According to B3LYP, Cu4In4Se7S (Imm2) (remark: doubtful: it includes the strain energy of another functional's geometry) has an energy of mixing from CuInS2 and CuInSe2 in the P-4m2 structure of 3.458 meV/atom.